DFT results

Q: What does r2SCAN meta-GGA give for vacancy-assisted rhenium migration in dinickel silicide in No. 62 (Ni sublattice, paired with V_Ni, lattice parameters b < a < c)?
A: The Bader charge of Re (in the lowest state) is -0.35 e, the magnetic moment of Re (in the lowest state) is 0 μB, the relaxation volume (in the lowest state) is 1.1 Å³, the shortest Re-Si distance (in the lowest state) is 2.41 Å and the shortest Re-Ni distance (in the lowest state) is 2.59 Å.

Task: estimate the r2SCAN meta-GGA result for Re$_\text{Si}$ in tungsten disilicide in No. 139.
Answer: Bader charge of Re -0.23 e, magnetic moment of Re 1.04 μB, relaxation volume 7.1 Å³, shortest Re-W distance 2.55 Å and shortest Re-Si distance 2.63 Å

Task: estimate the r2SCAN meta-GGA result for Re interstitial in a-Ru$_{46}$W$_{28}$N$_{26}$ (largest-void insertion with ionic relaxation, mean of the per-site values) (remark: a learned potential made the glass).
Answer: Bader charge of Re (at the easiest hop's saddle) 0.74 e, Bader volume of Re (at the easiest hop's saddle) 15.2 Å³, magnetic moment of Re (at the easiest hop's saddle) 0 μB and distance from Re to its nearest atom (at the easiest hop's saddle) 2.00 Å